DFT results

amorphous In-Zn oxide (In:Zn = 5:1), In atom (bonded to 5 O; to 6 O without the defect; 3.47 Å from the defect) at an O vacancy (charge +2; the missing O was bonded to 4 In; nearest metals In at 2.3 Å, In at 2.7 Å, In at 2.7 Å, In at 2.9 Å and In at 3.5 Å)
functional: DFT-r2SCAN
remark: not checked against measurements; a learned potential made the glass; includes a lasting rearrangement of the glass; without the cell's charged background, about 0.2 eV higher per unit of positive charge; with the core hole its sign may differ
In 1s XPS binding energy shift (initial-state approximation) referenced to the mean of all In sites in the defect-free film: 0.11 eV
initial-state ΔBE(In 1s) vs. the same atom without the defect: -0.05 eV